trigonal Nb₂SSe₂Te in P3m1, no. 156 / optB88-vdW / near-Fermi-level density of states (DOS, window half-width ≈ 0.2 eV) 1.026 states/eV per atom
monoclinic Cs₂Ge₂Cl₃Br₃ in Cm, no. 8 / PET-OMAD-S (machine-learned potential) / bulk modulus K 14 GPa
hexagonal MgZnNF in P6̄m2, no. 187, -1% biaxial strain parallel to (0001) / PBEsol (remark: without LO-TO splitting) / maximum zone-center phonon frequency (no LO-TO splitting) 455 cm⁻¹
NaAu2N in P4/mmm / LDA / calculated band gap 0.00 eV
SnSi11 in C222, +0.8% biaxial strain in the (001) plane / SevenNet-0 (machine-learned potential) / energy difference ΔE with respect to the unstrained lattice 0.773 meV per atom / mean in-plane stress σ∥ (positive = tensile) 0.930 GPa
InTeI in P21/c, on the lattice of AuTeI / HSE06@PBE / calculated min. direct gap 1.751 eV
Sc2O3 in P-3m1, +2.4% uniaxial strain along [11-20] / PBEsol / calculated band gap 3.42 eV [experiment: unstrained Sc2O3 (Ia-3): band gap 6.0 eV (approximate)]
tetragonal BaSrCa₂Ti₄O₁₂ in I4/mmm, no. 139, +2% biaxial strain parallel to (001) / PBE0+D3(BJ)-ATM / calculated band gap 3.93 eV
Na2Li2OSe in R3m / MACE-MPA-0 (machine-learned potential) / heat of formation -1.18 eV/atom
orthorhombic W₄Ag in Fmmm, no. 69, +1.2% biaxial strain parallel to (001) / EAM (force field) / volume 16.7 Å^3/atom
rhombohedral In₂TeSe in R3m, no. 160 / PET-OMat-S+D3(BJ) (machine-learned potential) / volume 32.1 Å^3/atom
Al4AsSb3 in P-43m / PET-OMat-S (machine-learned potential) / heat of formation -0.21 eV/atom